Computed values

Calculations on the (010) surface of CdO₃SnZn [P2₁/m] (8.8 Å film) with HISS yield an E_vac − E_VBM of 5.95 eV.
With r2SCAN, we obtain for Ac₂BiLi₄Rb₂Sb₃ [Cm] an average volume per atom of 32.6 Å³/atom.
Calculations on the (110) surface of Nb₃Ta₈ [C2/m] (13.3 Å film) with GAM yield an E_vac − EF of 3.98 eV.
With PET-MAD-S 1.6 (machine-learned potential), we obtain for neutral Cu on the W site (Cu_W) in CuPtW [P4/nmm] (54-atom cell, from the pure elements) a formation energy E_f of 0.32 eV.
Calculations on a B substitutional on N (B_N) (next to 2 Hf and 4 Y) in HfN₅Y₄ [I4/m] (1 in 15) with PBEsol yield a N(E) within ~0.4 eV of EF of 0.145 states/eV per atom.
With HSE06, we obtain for a neutral As vacancy in RbPbAs [P63mc] (24-atom cell) a theoretical highest occupied to lowest unoccupied eigenvalue gap of 0.000 eV.
With HSE06, we obtain for the (010) surface of BiCuSe₃Sr [P2₁/m] (8.2 Å film) a mean nearest-neighbor separation of 2.638 Å, a vertical distance between the film's topmost and bottommost nuclei of 6.893 Å and a shortest interatomic distance of 2.385 Å.
With PBEsol, we obtain for the (001) surface of clinopyroxene Ge₂NaO₆Sc (10.7 Å film) a theoretical energy band gap of 1.68 eV.
Calculations on a neutral Co monovacancy (V_Co) (8-fold site) in Co₂Fe₃Ga₃ [R3m] (48-atom cell, from the pure elements) with PET-OMat-S (machine-learned potential) yield a formation energy E_f of 0.95 eV.
Calculations on a Si substitutional on Ga (Si_Ga) in GaHf₃N₂ [P6₃/mmc] (25% Si) with rMGGAC yield a N(E) within ~0.4 eV of EF of 0.296 states/eV per atom.
With PBEsol, we obtain for the (010) surface of N₅Nb₃Ti₂ [C2/m] (4.3 Å film) (remark: doubtful) a N(E) within ~0.2 eV of EF of 0.660 states/eV per atom.
Calculations on the (010) surface of N₅Sc₄Zr [Immm] (4.5 Å film) with PET-MAD-S 1.6 (machine-learned potential) yield a surface energy σ of 1.51 J/m^2.
With SCAN, we obtain for Cl₃HfK [P6₃/mmc] (remark: doubtful: it includes the strain energy of another functional's geometry) a formation energy per atom of -1.75 eV/atom.
Calculations on the (100) surface of MgNiSi [P4/nmm] (3.8 Å film) with r2SCAN yield a surface energy σ of 1.34 J/m^2.
Calculations on the (101) surface of In₃O₂Y₆ [I4/mmm] (9.1 Å film) with r2SCAN yield a surface energy σ of 1.04 J/m^2.
Calculations on a two-dimensional (2D) nanosheet of HfSe₆TaZr with PBEsol yield a N(E) within ~0.4 eV of EF of 0.354 states/eV per atom.
Calculations on InSb2 [P6/mmm] with r2SCAN yield a crystal density of 7.105 g/cc, a mean nearest-neighbor separation of 3.115 Å and an average bond length from Sb to its 11 closest atoms of 3.393 Å.
Calculations on the (010) surface of LiC2HO2 [P-1] (4.7 Å film) with r2SCAN+rVV10 yield an E_vac − E_CBM of 3.31 eV.
Calculations on a (010) film of GaAlN2 (about 8 Å thick) with HSEsol yield an E_vac − E_CBM of 2.53 eV.
With HISS, we obtain for an Au substitutional on Rh (Au_Rh) in Co₃Rh [Pm-3m] (1 in 8) (remark: doubtful) a net magnetic moment of the simulation cell (spin only) of 53.76 μ_B.
Calculations on the (100) surface of As₃TaW [C2/m] (5.5 Å film) with r2SCAN yield a N(E) within ~0.2 eV of EF of 0.626 states/eV per atom.
With r2SCAN+rVV10, we obtain for a neutral S monovacancy (V_S) (site 2 of 3) in Pb₄S₃Se [P2/m] (32-atom cell, from the pure elements) a formation energy E_f of 2.67 eV.
Calculations on Cu₂FeMnTe₄ [P-42m] with HSE06 (remark: not the ground state) yield a N(E) within ~0.4 eV of EF of 0.232 states/eV per atom, a spin polarisation near the Fermi level of 91.39 % and a maximum spin magnetic moment on a single atom of 4.134 μ_B.
Calculations on a Hf substitutional on Te (Hf_Te) in beta-tellurium trioxide (1 in 8) with r2SCAN yield a net magnetic moment of the simulation cell (spin only) of 2 μ_B and a maximum spin magnetic moment on a single atom of 0.154 μ_B.
With PBEsol, we obtain for Sn substituting for Ti (site 2 of 4) in ZrTiN2 [P4mm] (12.5% Sn) a N(E) within ~0.4 eV of EF of 0.415 states/eV per atom.
Calculations on a Ga substitutional on Al (Ga_Al) (site 3 of 4) in Al₉CoMoNb [P312] (1 in 27) with HSE03 yield a N(E) within ~0.4 eV of EF of 0.443 states/eV per atom.
With PBEsol, we obtain for Mo substituting for Nb in LiSc2NbO6 [R3] (1 in 4) (remark: doubtful: differences from other cells or methods may come from unequal k-meshes, smearings or other settings) a maximum spin magnetic moment on a single atom of 0.462 μ_B.
Calculations on the (11-20) surface of Ag₂AsBa₂Sb [P-6m2] (9.4 Å film) with HISS (remark: doubtful: it includes the strain energy of another functional's geometry) yield a surface energy σ of 0.71 J/m^2.
Calculations on Al₄CoCuRu₂ [P4mm] with PET-OMat-S (machine-learned potential) yield a modulus of rigidity (Hill average) of 87.90 GPa, an E_VRH of 223.1 GPa, an elastic tensor component C11 of 243.0 GPa, an elastic tensor component C12 of 121.2 GPa, an elastic tensor component C13 of 115.0 GPa and an elastic tensor component C33 of 258.7 GPa.
With HISS+SOC, we obtain for a slab cut parallel to the (010) plane of scandium aluminate (about 8 Å thick (on the ordered crystal's own axes), with In for the outermost Sc) an E_vac − E_CBM of 3.32 eV.
With HLE17, we obtain for a Cl substitutional on Br (Cl_Br) in Br₆InSnV [P312] (1 in 18) a net magnetic moment of the simulation cell (spin only) of 6 μ_B and a maximum spin magnetic moment on a single atom of 2.556 μ_B.
Calculations on WMoSe2Te2 [Cm] with MACE-MPA-0+D3(BJ) (machine-learned potential) yield a formation energy per atom of -0.41 eV/atom.